Computed values

Ga3Al2As4Sb (Cm) by PBEsol => effective mass of electrons 0.05 mₑ